Simulation summary

BEEF-vdW predicts that MgB (R-3m) has a computed electronic band gap of 0.00 eV.
DD-r²SCANH predicts that cubic boron nitride has a computed electronic band gap of 6.60 eV. As measured, BN (F-43m) has a band gap of 6.1 eV (zinc blende, indirect).
DFT-PBEsol predicts that AlGaN<sub>2</sub> (P4/nmm) has a computed electronic band gap of 1.97 eV.
MVS predicts that MnNi (Pmmn) has a computed electronic band gap of 0.00 eV. Measurements on MnNi (L1_0, P4/mmm) find a band gap of 0 eV (a metal, no gap).